First-principles data

Formula, Symmetry, System, Theory, Remark, Result
hexagonal La₂O₃(0001) hydroxylated to 10.0 OH groups/nm², -, "surface O atom (bonded to H and 2 La, and to Mo of the adsorbate; donating an H bond to O; 0.3 Å below the adsorbate-free surface's top heavy atom) beside the adsorbed product of the step O-H* + MoO2Cl2 → O-MoO2Cl* + HCl, at a coverage of 0.83/nm²", r²SCAN ΔSCF on r²SCAN+rVV10 geometries, "its lab check passed, but had no case like this; one of several forms of this termination; the surface is metastable, as it has a lower form; the product may have lower forms; a little less sure, as it converged slowly", "O 1s core-level binding energy (CLBE, from the surface's pre-adsorption vacuum level, aligned to one measured peak) 535.28 eV"
amorphous sp²-bonded BN, -, "one Xe atom, at one cell's bottleneck, in a ring of 7 B and 7 N atoms, centred 1.55 Å from the nearest atom of the undisturbed glass, closest contact Xe to B 2.44 Å, at the transition state", r²SCAN+rVV10, the glass is a bond-switching model; bonds of the glass change, QTAIM charge of Xe 0.10 e; displacement of the most displaced atom of the amorphous host 1.22 angstrom; E_strain (glass) 3.00 eV
bare W(110), -, "MoO2Cl2 adsorbed on a full inhibitor layer of bis(dimethylamino)dimethylsilane (bound by SiMe2(NMe2)2 → SiC4H12N* + C2H6N*; 1.3 per nm²), 1.48 nm² cell", rev-vdW-DF2//r²SCAN+rVV10, not checked against measurements, "energy of molecular adsorption, with negative values meaning bound -2.92 eV"
amorphous InGaZnO4 of low density (5.53 g/cm³), -, "O atom (bonded to 3 In; 3.48 Å from the defect) at interstitial H (charge -1; as a hydroxyl; nearest metals In at 2.6 Å, Ga at 2.6 Å, Ga at 3.1 Å, In at 3.3 Å and Ga at 3.4 Å)", DFT-r2SCAN, "not checked against measurements; a learned potential made the glass; metals trap two of the electrons, and in HSE06 such forms are almost never as stable as charge +1; without the cell's charged background, about 0.2 eV higher per unit of positive charge; with the core hole its sign may differ", "initial-state oxygen 1s core-electron binding energy minus its mean value in the film without defects -0.45 eV; O 1s binding energy shift without final-state effects, relative to the same atom in the absence of the defect 0.19 eV"
an antiparallel bilayer of HfSe2 in AbC AcB stacking, -, "under a vertical pressure of 1 GPa, sites lettered from the bottom, anions in capitals", DFT (LDA), not checked against measurements, valence-band maximum (VBM) vs. vacuum above the slab -5.447 eV; E_CBM w.r.t. the vacuum above the top surface -5.273 eV
adsorbate-free Ir(111), -, "C atom (bonded to 3 H and Pt; C-Pt 2.05 Å) of intact adsorbed Pt(MeCp)Me3, at a coverage of 0.98/nm²", r²SCAN on r²SCAN+rVV10 geometries, "a charge-transfer final state, so the main line may lie higher", "Bader charge of C with the core hole (hole charge included) -1.07 e; screening electrons gained by the adsorbate with the core hole (Bader count, which overstates charge transfer) 0.79"
substrate-free MoS₂ monolayer with sulfur vacancies on 1/16 of its top-face S sites and adsorbed SiHCl₃, -, 0.72 intact molecules per nm², rev-vdW-DF2//r²SCAN+rVV10, not checked against measurements, ΔE_ads (negative means binding) -0.40 eV
bimolecular gas-phase insertion step SiH₂ + TiF₄ → Ti(SiH₂F)F₃, -, -, PW6B95-D3(BJ)//ωB97X-D3(BJ), the same calculation in ωB97M-V missed its lab check on transition metals' reaction enthalpies, ΔH of reaction at 298 K -156.3 kJ mol⁻¹
amorphous form of In₂O₃, -, "O atom (bonded to 3 In; 3.21 Å from the defect) at an O vacancy holding one H (charge -1; as H on metal; the missing O was bonded to 3 In; nearest metals In at 1.4 Å, In at 1.9 Å, In at 2.3 Å, In at 3.1 Å and In at 3.8 Å)", DFT-r2SCAN, "such values missed their lab check; a learned potential made the glass; metals trap two of the electrons, and in HSE06 such forms are almost never as stable as charge +1", C_Q (e²qQ/h) of ¹⁷O 4.62 MHz; electric field gradient asymmetry parameter 0.79
Cl substituting for O in an orthorhombic Hf₀.₅Zr₀.₅O₂ stack between TiN(111) electrodes with 5.6 nm⁻² excess O, -, "N = 6.3×10¹³ cm⁻², 1.6 Å from the electrode's outermost plane at interface 2, site with 3 Ti and 1 Zr bonds", DFT-PBEsol, one site in one model; not checked against measurements, formation energy with the electron reservoir at the electrode Fermi level and Cl₂ and O₂ molecules as the atomic reservoirs 3.80 eV
"amorphous Si₃N₄, surface groups: 4.3 NH₂/nm² + 4.3 NH/nm²", -, "inhibitor layer of acetylacetone (enol) (bound by Hacac + NH2* → C5H7O2* + NH3), slab cell with a surface area of 1.16 nm²", r²SCAN+rVV10, this method missed its lab check on layers' densities and losses; one patch of a glass that a learned potential made; the slab has a lower form; this layer may not form, saturation coverage θ_sat (filled until no sites remain or further molecules gain over 0.5 eV less than the first) 3.4 molecules per nm²
bare Ru(0001), -, "reaction HfCp(NMe2)3 → C11H22HfN3* + H* (by C-H scission; HfCp(NMe2)3 = (cyclopentadienyl)tris(dimethylamido)hafnium) at a full inhibitor layer of bis(dimethylamino)dimethylsilane (bound by SiMe2(NMe2)2 → SiC6H17N2* + ½ H2; 1.9 per nm²), 1.57 nm² cell", optB88-vdW//r²SCAN+rVV10, "not checked against measurements; an unconfirmed saddle; the inhibitors move aside, over an unknown barrier", "ETS − E(separated reactants) 0.30 eV; activation barrier relative to the adsorbed state 1.26 eV; change in transition-state energy due to the inhibitor (inhibited − uninhibited, most favorable site on each) 2.47 eV"
Si dangling bond backed by two O and one Si near the SiO₂/Si(110) interface, -, "1.4 Å into the amorphous SiO2 from interface 1, total charge +1, reaction: Si-H + H in a bond of the channel → bare Si + H2", HSE06 + transition-state theory with a kT/h prefactor, one path at one site in one model; this method missed its lab check, log10(kf/s⁻¹) with zero-point energy correction at 125 °C -3.8; log10(kf/s⁻¹) with zero-point energy correction at 400 °C 3.3; log10 of the ZPE-corrected reverse rate constant in s⁻¹ at 125 °C -1.6; log10 of the ZPE-corrected reverse rate constant in s⁻¹ at 400 °C 4.5
diamond cubic Si, "Fd-3m, no. 227", "Cᵢ-Hᵢ pair, charge 0, C1 symmetry, local vibrational mode: the highest of 7, mainly a stretch of C-H", DFT-r2SCAN, -, deuterium isotopic shift Δν in the harmonic approximation (D substituted for the defect H) -786.1 1/cm; harmonic isotopic frequency ratio ω_H/ωD (D substituted for the H atom of the defect) 1.364; harmonic isotope shift ν(¹³C) − ν(¹²C) for substitution of the defect C atom -8.3 1/cm
reaction NbOCl(g) + e⁻ → NbCl⁺(g) + O⁻(g) + e⁻, -, -, B2GP-PLYP-D3(BJ)//ωB97X-D3(BJ), not checked against measurements, thermodynamic threshold energy at 0 K 13.46 eV
FeSi-type RuSi, -, F_{Si} center, r²SCAN with HSE06 band edges, an unsure finite-size correction; a charge may not be stable; this method missed its lab check on levels, zero-phonon line for hole capture in charge state 0 0.45 eV; Franck–Condon relaxation energy on hole trapping by the 0 charge state 0.08 eV; luminescence band width at 300 K for capture of a hole by the defect with charge 0 0.15 eV
"clean Si(001)-2×1, with one Sn atom just under the site", -, "reaction Si2H6(g) → Si2H5* + H* (dissociative adsorption) at the two atoms of one dimer (bare Si and bare Si), 2.36 nm² cell", HSE06-D3(BJ)//r²SCAN+rVV10, not checked against measurements, adsorption energy before reaction (negative if bound) -0.81 eV; E_rxn (product vs. separated reactants) -2.59 eV
"amorphous multicomponent oxide with In, Ga and Zn cations in a mole ratio of 5:1:6", -, "Ga atom (bonded to 4 O; 3.94 Å from the defect) at interstitial H (charge +1; as a hydroxyl; nearest metals Zn at 2.3 Å, In at 2.4 Å, In at 2.5 Å, Zn at 2.6 Å and In at 3.0 Å)", LAK on r²SCAN geometries, such values missed their lab check; a learned potential made the glass, ⁷¹Ga QCC (C_Q) 18.9 MHz
clean molybdenum (110) surface, -, "reaction GaMe3 → C3H8Ga* + H* (by C-H scission; GaMe3 = trimethylgallium), 10 Pa gas pressure, 1.12 nm² cell", transition-state theory on r²SCAN+rVV10, "this method missed its lab check on sticking probabilities; a lower, reacted state exists; with estimated vibrations", "activation energy of the reaction from the adsorbed state, from the local Arrhenius slope at 250 °C 0.47 eV; log10 of the pre-exponential factor for the reaction from the adsorbed state in s⁻¹ at 250 °C 14.0; log10 of the forward rate constant from the adsorbed state (s⁻¹) at 250 °C 9.5; log10 kr (reverse reaction, kr in s⁻¹) at 250 °C 3.8; decadic logarithm of the reaction probability per incident molecule at 250 °C 0.0"
"aqueous cleavage of the In-O bond of In(OH)2(H2O)-OZn(OH)(H2O)2 (a cluster model of an oxide of In, Ga, Zn or Sn, such as IGZO or ITO) by HF2⁻", -, "3 additional explicit water molecules, 1 M etchant, pathway in which the metal first binds the incoming group", r²SCAN-D4/SMD//B3LYP-D4, "this method missed its lab check; includes the metal's uptake of water; the metal may hold too few waters; forms with a further bridge, which can be much lower, were left out", "Gibbs free energy of the third intermediate (bond intact, new non-water ligand on the metal) relative to the separated reactants at 25 °C -37.8 kJ mol⁻¹; ΔG(TS4) vs. separated reactants (In–O cleavage, 25 °C) -28.9 kJ mol⁻¹; relative Gibbs energy of the post-reaction complex (25 °C, separated reactants as zero) -37.2 kJ mol⁻¹"
Si3N4 on the polar faces of GaN, -, Si atom (bonded to 4 N at 1.69 to 1.80 Å; 2.0 Å into the amorphous Si3N4 from the interface at the N face (000-1) of GaN) in a stack, HSE06 ΔSCF, atoms' shifts narrowly missed their lab check; one small model of the interface; the frozen core made Si's shifts 12% too large in test molecules, ΔEB(Si 2p) referenced to the average line position inside the a-Si₃N₄ layer -0.15 eV
amorphous SiO₂ with 4.1 OH/nm², -, "reaction [CHO2]* + Mo(CO)6 → [CHO2]Mo(CO)5* + CO at a full inhibitor layer of HCOOH (bound by HCOOH + OH* → CHO2* + H2O; 4.1 per nm²), slab cell with a surface area of 1.45 nm²", HSE06-D3(BJ)//r²SCAN+rVV10, not checked against measurements; one patch of a glass that a learned potential made; the slab has a lower form, ΔEr for forming the adsorbed products from the non-interacting reactants 0.32 eV; E(separated products) − E(separated reactants) 0.52 eV
Mo(NH₂)F₆*-to-Mo(HF)(NH)F₅* conversion on Mo/N-terminated beta-Mo₂N(001), -, -, harmonic transition-state theory on rev-vdW-DF2, "this method missed its lab check on barriers; a bond is so stretched that an adsorbate may be little more than its pieces; only an estimate, as no saddle converged", "log10 kb(300 °C) in s⁻¹, backward reaction 8.0"
YIr4B4, P42/n, r2SCAN structure, r²SCAN + Boltzmann transport with a constant relaxation time, this method missed its lab check on Hall coefficients for a constant mean free path; so anisotropic that a polycrystal's value can lie far from the mean, "ordinary RH (B ∥ a, B → 0, 295 K) 5.42 ×10⁻¹⁰ m³/C; low-field ordinary Hall coefficient RH at 295 K for B ∥ c 3.68 ×10⁻¹⁰ m³/C; 295 K ordinary Hall coeff. (low field, avg. over directions, − for electrons, + for holes) 4.84 ×10⁻¹⁰ m³/C"
one Mg adatom on free-standing monolayer h-BN with a Stone-Wales defect, -, landing site for approach from below, r²SCAN+rVV10, this method missed its lab check; the atom heals the defect, height above the mid-plane of the sheet -3.14 angstrom
monoclinic HfO₂, -, "S_{O}-Nᵢ pair, net charge -3, at the O lattice position having 3 Hf atoms 2.04 to 2.14 Å away", DFT-r2SCAN, "such values missed their lab check, which had only other elements; the frozen core may make Hf's shifts 10 to 20% too large", "Hf 4f initial-state CLS (binding-energy scale, perfect-crystal reference) of one atom at a distance of 6.0 Å from the defect centre -0.63 eV"
gas-phase dissociation ZnHPh → ZnH + Ph, -, -, ωB97M-V//ωB97X-D3(BJ), not checked against measurements, bond dissociation energy at 0 K 3.53 eV
vapor-phase ligand metathesis of SiH₂I₂ with Zn(C₂H₅)₂ giving SiH₂ICH₂CH₃ and Zn(C₂H₅)I, -, -, PBE0-D3(BJ)//ωB97X-D3(BJ), not checked against measurements, "ΔH‡ (298 K, singlet path, vs. separated reactants) 49.1 kJ mol⁻¹"
gas-phase dissociative ionization e⁻ + Ru(dmae) → Ru⁺ + dmae + 2 e⁻, -, dmae: 2-dimethylaminoethoxo, r²SCAN-D4//ωB97X-D3(BJ), not checked against measurements; a ground state's spin is unsure; an atom's spin-orbit lowering may be too small, thermodynamic threshold energy at 0 K 10.57 eV
an O vacancy with added H near the interface of amorphous Al2O3 on amorphous InGa3Zn2O8, -, 0.3 Å into the amorphous InGa3Zn2O8 from interface 1, TASK, one site in one model; one charge is only metastable; the passivant doesn't stay bonded at the defect; includes a wider rearrangement of the stack; its depth differs with its charge; the same calculation in HSE06 missed its lab check, (+3/+2) charge transition level above the a-InGa₃Zn₂O₈ VBM 3.87 eV
"clean Si(001)-2×1, with its top layer of Sb", -, "reaction Si (adatom) + Sb (top layer) → Si (top layer) + Sb (adatom) (an adatom's exchange into the top layer), 2.36 nm² cell", RPBE//r²SCAN+rVV10, not checked against measurements, activation energy 0.55 eV; energy barrier of the reverse step 0.95 eV
rutile O₂Sn, -, "N_{O} center, charge-neutral paramagnetic centers with 1 unpaired electron, N_def = 1×10^20 cm^-3", PBEsol (partly with r²SCAN force constants) + T-matrix and Boltzmann transport, the same calculation in r2SCAN missed its lab check; leaves out scattering by the defect's spin or reorientation, average phonon-defect scattering rate at 1.5 THz due to force-constant changes only 0.24 ns⁻¹; average phonon-defect scattering rate at 2 THz due to force-constant changes only 1.1 ns⁻¹; average phonon-defect scattering rate at 3 THz due to force-constant changes only 8.1 ns⁻¹; average phonon-defect scattering rate at 4 THz due to force-constant changes only 7.3 ns⁻¹; average phonon-defect scattering rate at 6 THz due to force-constant changes only 11 ns⁻¹; average phonon-defect scattering rate at 8 THz due to force-constant changes only 22 ns⁻¹